Task: estimate the DFT (r2SCAN) result for rhombohedral MgGaInO4 (space group R3m) ((0001)-plane biaxial strain: -1.6%).
Answer: volume 11.4 Å³/atom

Q: What does DFT (r2SCAN) give for Hg2STe (space group R3m)?
A: The volume is 30.7 Å³/atom.

Q: What does N12 give for cubic AlIrTiBe (space group F-43m)?
A: The volume is 13.1 Å³/atom.

Task: estimate the DFT-PBEsol result for In5As2Sb3 (space group Imm2).
Answer: volume 31.8 Å³/atom